DFT results

When RbKNaSb (space group P63mc) is calculated with PBEsol, the bulk modulus K is 14 GPa.

When TaPd2Al (space group P6_3/mmc) is calculated with WC+SOC, the near-Fermi-level density of states (DOS, window half-width ≈ 0.2 eV) is 0.617 states/eV per atom.

We ran BLYP on lanthanum antimonide (LaSb) (space group P4/mmm) and found that its near-Fermi-level density of states (DOS, window half-width ≈ 0.2 eV) is 0.647 states/eV per atom and its average vF is 3.187 10⁵ m/s.

When bcc iron (+1% equibiaxial strain in (110)) is calculated with PBEsol+DMFT, the maximum dynamically screened moment of a d shell in the paramagnetic state is 1.678 μB and the maximum equal-time d-shell moment is 2.294 μB.